First-principles data

DFT (PBEsol) predicts that K<sub>2</sub>HgSiSe<sub>4</sub> (I-42m) (-1.2% uniaxial strain along [001]) (remark: without LO-TO splitting) has a highest phonon wavenumber at q = 0 (without LO–TO splitting) of 390 1/cm. SevenNet-l3i5 (machine-learned potential) predicts that Ta<sub>3</sub>Cu<sub>2</sub> (I4/mmm) (remark: without LO-TO splitting) has a highest phonon wavenumber at q = 0 (without LO–TO splitting) of 203 1/cm. rVV10 gives WMo3Te8 (Imm2) (+1.5% biaxial strain in the (010) plane) (remark: without LO-TO splitting) a highest phonon wavenumber at q = 0 (without LO–TO splitting) of 268 1/cm. DFT-LDA predicts that Ga<sub>4</sub>Sb<sub>3</sub>P (P-43m) (remark: without LO-TO splitting) has a highest phonon wavenumber at q = 0 (without LO–TO splitting) of 318 1/cm. r2SCAN meta-GGA predicts that TiAl3-type TaPd<sub>3</sub> (+3% biaxial strain in the (001) plane) (remark: without LO-TO splitting) has a highest phonon wavenumber at q = 0 (without LO–TO splitting) of 196 1/cm. PET-OMat-S (machine-learned potential) gives CuHg<sub>2</sub>BS<sub>4</sub> (I-4) (+1.5% uniaxial strain along [100], other dimensions held) (remark: without LO-TO splitting) a highest phonon wavenumber at q = 0 (without LO–TO splitting) of 573 1/cm. DFT (PBEsol) predicts that K<sub>2</sub>PbSTe (P2<sub>1</sub>/m) (+3.6% shear strain between [100] and [010]) (remark: without LO-TO splitting) has a highest phonon wavenumber at q = 0 (without LO–TO splitting) of 285 1/cm. DFT (PBEsol) gives FrPdH (Cmcm) (remark: without LO-TO splitting) a highest phonon wavenumber at q = 0 (without LO–TO splitting) of 1515 1/cm. DFT-LDA gives CdHg<sub>3</sub>S<sub>2</sub>Te<sub>2</sub> (Amm2) (remark: without LO-TO splitting) a highest phonon wavenumber at q = 0 (without LO–TO splitting) of 256 1/cm. HSE06 hybrid DFT predicts that aluminum tetraoxycarbide (Al<sub>4</sub>CO<sub>4</sub>) (Cmc2<sub>1</sub>) (+2.25% uniaxial strain along [001]) (remark: without LO-TO splitting) has a highest phonon wavenumber at q = 0 (without LO–TO splitting) of 913 1/cm. HSE06 hybrid DFT gives fluorite-type platinum dialuminide (-3.6% uniaxial strain along [001], other dimensions held) (remark: without LO-TO splitting) a highest phonon wavenumber at q = 0 (without LO–TO splitting) of 339 1/cm. DFT (PBEsol) gives Ba<sub>2</sub>Mg<sub>2</sub>As<sub>2</sub>O (I4/mmm) (remark: without LO-TO splitting) a highest phonon wavenumber at q = 0 (without LO–TO splitting) of 381 1/cm. HSE06 hybrid DFT predicts that Al<sub>3</sub>BN<sub>2</sub>P<sub>2</sub> (P-4m2) (remark: without LO-TO splitting) has a highest phonon wavenumber at q = 0 (without LO–TO splitting) of 747 1/cm. MACE-MPA-0+D3(BJ) (machine-learned potential) gives AgCu<sub>3</sub>O<sub>2</sub> (P2) (remark: without LO-TO splitting) a highest phonon wavenumber at q = 0 (without LO–TO splitting) of 635 1/cm. PET-OMat-S (machine-learned potential) predicts that MoNiAl (Imma) (remark: without LO-TO splitting) has a highest phonon wavenumber at q = 0 (without LO–TO splitting) of 567 1/cm. DFT (PBEsol) predicts that HfGeN<sub>2</sub>O (I4mm) (remark: without LO-TO splitting) has a highest phonon wavenumber at q = 0 (without LO–TO splitting) of 863 1/cm. MACE-MPA-0 (machine-learned potential) predicts that Sc2HfLi (P4/mmm) (remark: without LO-TO splitting) has a highest phonon wavenumber at q = 0 (without LO–TO splitting) of 271 1/cm. r²SCAN+D3(BJ) predicts that SnPtS<sub>3</sub>Se (Cm) (remark: without LO-TO splitting) has a highest phonon wavenumber at q = 0 (without LO–TO splitting) of 334 1/cm. HISS gives K<sub>3</sub>Ta<sub>2</sub>BiO<sub>9</sub> (P-3m1) (+0.75% biaxial strain in the (0001) plane) (remark: without LO-TO splitting) a highest phonon wavenumber at q = 0 (without LO–TO splitting) of 917 1/cm. PET-OMat-S (machine-learned potential) gives CuAgCdGeS<sub>2</sub>Te<sub>2</sub> (C2) (remark: without LO-TO splitting) a highest phonon wavenumber at q = 0 (without LO–TO splitting) of 296 1/cm. PET-OMat-S+D3(BJ) (machine-learned potential) predicts that ScGeTe<sub>3</sub> (P-31m) (on the lattice of ScSiTe3) (remark: without LO-TO splitting) has a highest phonon wavenumber at q = 0 (without LO–TO splitting) of 292 1/cm. HSE06 hybrid DFT predicts that Ta<sub>2</sub>W<sub>2</sub>Nb (I4mm) (remark: without LO-TO splitting) has a highest phonon wavenumber at q = 0 (without LO–TO splitting) of 226 1/cm. rVV10 gives diphosphorus triselenide (P<sub>2</sub>Se<sub>3</sub>) (P-3m1) (on the lattice of As2Se3) (remark: without LO-TO splitting) a highest phonon wavenumber at q = 0 (without LO–TO splitting) of 300 1/cm. PET-OMAD-S (machine-learned potential) gives ZrAgGa<sub>2</sub> (P4/mmm) (remark: without LO-TO splitting) a highest phonon wavenumber at q = 0 (without LO–TO splitting) of 218 1/cm. SevenNet-l3i5 (machine-learned potential) gives Mg<sub>4</sub>ZnSe<sub>5</sub> (I-4m2) (remark: without LO-TO splitting) a highest phonon wavenumber at q = 0 (without LO–TO splitting) of 316 1/cm. r2SCAN meta-GGA predicts that niobium iron antimonide half-Heusler (-2% biaxial strain in the (001) plane) (remark: without LO-TO splitting) has a highest phonon wavenumber at q = 0 (without LO–TO splitting) of 281 1/cm. DFT (PBEsol) predicts that BaAu<sub>2</sub>SnS<sub>2</sub>Se<sub>2</sub> (C2) (on the lattice of BaAg2SnS2Se2) (remark: without LO-TO splitting) has a highest phonon wavenumber at q = 0 (without LO–TO splitting) of 324 1/cm. SevenNet-l3i5 (machine-learned potential) gives LaYCN<sub>2</sub>O<sub>2</sub> (P3m1) (remark: without LO-TO splitting) a highest phonon wavenumber at q = 0 (without LO–TO splitting) of 2170 1/cm. DFT (PBEsol) predicts that Zr<sub>2</sub>AuGa (Pmm2) (remark: without LO-TO splitting) has a highest phonon wavenumber at q = 0 (without LO–TO splitting) of 212 1/cm. optB88-vdW gives YSnN2 (R-3m) (remark: without LO-TO splitting) a highest phonon wavenumber at q = 0 (without LO–TO splitting) of 447 1/cm. DFT-LDA predicts that HgZnSn<sub>2</sub>Bi<sub>4</sub> (I-4) (remark: without LO-TO splitting) has a highest phonon wavenumber at q = 0 (without LO–TO splitting) of 168 1/cm. DFT (PBEsol) gives Cu<sub>2</sub>CdSnSeTe<sub>3</sub> (Cm) (+1.5% uniaxial strain along [010]) (remark: without LO-TO splitting) a highest phonon wavenumber at q = 0 (without LO–TO splitting) of 201 1/cm.